Compound; System; Functional; Remark; Core-level Mo 3d5/2 binding energy (from the Fermi level, calibrated to one measured line) [eV]; Core-level Mo 3d5/2 binding-energy shift (relative to the substrate's own line) [eV]
Mo(110)-(2×1) with 0.5 ML of O in threefold hollow sites; "surface Mo atom (bonded to O and 10 Mo, and to O of the adsorbate; 1.1 Å below the adsorbate-free surface's top heavy atom) beside the adsorbed product of the step MeOH → OMe* + H* (MeOH dissociates at a bond to H), adsorbed at a surface density of 0.89 × 10¹⁴ per cm²"; RPBE ΔSCF on r2SCAN+rVV10 geometries; the product may have lower forms; 228.20; 0.30